monoclinic O2Zr, titanium substitutional on zirconium, net charge 0 e by r²SCAN -> q_Bader(Zr) averaged over 3 atoms 3.5 Å from the defect center 2.66 e, atoms-in-molecules (AIM) charge of one zirconium atom 3.6 Å from the defect's center 2.66 e, atoms-in-molecules (AIM) charge of one oxygen atom 3.7 Å from the defect's center -1.30 e, atoms-in-molecules (AIM) charge of one zirconium atom 3.8 Å from the defect's center 2.66 e, atoms-in-molecules (AIM) charge of one oxygen atom 4.4 Å from the defect's center -1.36 e, atoms-in-molecules (AIM) charge of one oxygen atom 5.4 Å from the defect's center -1.30 e